orthorhombic BrO<sub>2</sub>Pa (space group Cmcm, No. 63) was studied in r2SCAN+rVV10, where its ΔH<sub>f</sub> equals -3.25 eV atom⁻¹.
rhombohedral N<sub>5</sub>ScV<sub>4</sub> (space group R-3m, No. 166) was studied in r2SCAN, where its ΔH<sub>f</sub> equals -1.43 eV atom⁻¹.
Within r2SCAN, cubic Laves phase CaNi<sub>2</sub> is found to have a ΔH<sub>f</sub> of -0.12 eV atom⁻¹.
Within r2SCAN+rVV10, rhombohedral F<sub>6</sub>MnNi (space group R-3, No. 148) is found to have a ΔH<sub>f</sub> of -2.56 eV atom⁻¹.
rhombohedral Pt<sub>2</sub>Sb<sub>3</sub>Sn<sub>3</sub> (space group R-3, No. 148) was studied in r2SCAN, where its ΔH<sub>f</sub> equals -0.39 eV atom⁻¹.
Within r2SCAN+rVV10, hexagonal Ba<sub>2</sub>Cl<sub>6</sub>Sr (space group P-62m, No. 189) is found to have a ΔH<sub>f</sub> of -3.00 eV atom⁻¹.
Within PBE, Li3Mg3GaGe2 (space group P-62m) is found to have a ΔH<sub>f</sub> of -0.25 eV atom⁻¹.
tetragonal Mn<sub>2</sub>MoO<sub>6</sub> (space group P4<sub>2</sub>/mnm, No. 136) was studied in r2SCAN+U, where its ΔH<sub>f</sub> equals -1.95 eV atom⁻¹.
Within PBE, rhombohedral BiSbTi<sub>6</sub> (space group R-3, No. 148) is found to have a ΔH<sub>f</sub> of -0.25 eV atom⁻¹.
Within r2SCAN+rVV10, cubic I<sub>7</sub>K<sub>8</sub> (space group Fm-3m, No. 225) is found to have a ΔH<sub>f</sub> of -1.55 eV atom⁻¹.
orthorhombic Cl<sub>14</sub>Co<sub>3</sub>Tl<sub>8</sub> (space group Ima2, No. 46) was studied in r2SCAN+U+rVV10, where its ΔH<sub>f</sub> equals -1.11 eV atom⁻¹.
Within r2SCAN+rVV10, monoclinic AcHgN (space group C2/m, No. 12) is found to have a ΔH<sub>f</sub> of -0.77 eV atom⁻¹.
In experiments on GaO4P (trigonal, P3121), the formation enthalpy is -1413 kJ/mol, or -2.441 eV/atom. Within r2SCAN, CrVO4-type GaO<sub>4</sub>P is found to have a ΔH<sub>f</sub> of -2.28 eV atom⁻¹.
rhombohedral ordered Sc<sub>0.5</sub>Al<sub>0.5</sub>N (space group R-3m, No. 166) was studied in r2SCAN+rVV10, where its ΔH<sub>f</sub> equals -1.80 eV atom⁻¹.
Within r2SCAN, elpasolite-type F<sub>6</sub>H<sub>8</sub>N<sub>2</sub>NaV is found to have a ΔH<sub>f</sub> of -1.70 eV atom⁻¹.
BaAgSeF (space group P4/nmm) was studied in r2SCANh, where its ΔH<sub>f</sub> equals -2.33 eV atom⁻¹.